DFT results

Ag2ZnSiS3Se (space group Cm), on the lattice of Ag2CdSiS3Se by DFT-PBEsol -> softest optical mode frequency at q = 0 (negative if unstable) 48.29 cm-1
Co4Al4SiGe (space group C2/m) by DFT-PBEsol -> atomic volume 13 Å^3/atom
Hf$_{2}$W$_{3}$CN$_{4}$ (space group P3m1) by DFT-PBEsol -> atomic volume 11 Å^3/atom
Ni-Au-In compound Ni$_{3}$AuIn$_{8}$ (space group Pm-3m) by rSCAN (remark: doubtful: it includes the strain energy of another functional's geometry) -> formation energy from the elements -0.2 eV atom⁻¹